Simulation summary

According to r2SCAN, the Σ51 (117)[1-10] symmetric tilt grain boundary in fcc Rh has a shortest Rh-Rh contact of 2.49 Å.